First-principles data

MnFe2Si [Fm-3m], Fe-site vanadium, 1 in 16 / GGA-PBEsol (remark: doubtful) / cell parameter a 5.534 angstrom / average distance from the dopant site to its 8 nearest neighbors 2.411 angstrom / relative change in mean atomic volume 0.796 %